rVV10 predicts that Zr substituting for V in VTe2 [P-3m1] (1 in 9) has a DOS near EF (about ±0.4 eV) of 0.750 states/eV per atom, an electron spin polarization in an energy window around EF of 58.34 %, a net spin magnetisation per cell of 9.847 μ_B and a maximum local spin moment of 1.427 μ_B.
mBEEF gives In substituting for Sn (4-fold site) in Ba2Ag4Sn3Bi [P-4m2] (1 in 12) (remark: doubtful: it includes the strain energy of another functional's geometry) a ΔE_sub of -0.01 eV.
DFT-HSE06 gives the neutral V(S) defect in La3Sb2S [P-3m1, no. 164] (24 atoms per supercell) a DOS near EF (about ±0.4 eV) of 0.337 states/eV per atom.
SevenNet-0 (machine-learned potential) predicts that PbFe2HfO6 [Amm2, no. 38] (remark: not the ground state) has a shear modulus (VRH average) of 21.08 GPa, a polycrystalline Young's modulus (Hill) of 57.30 GPa and a Voigt-Reuss-Hill Poisson ratio ν_VRH of 0.359.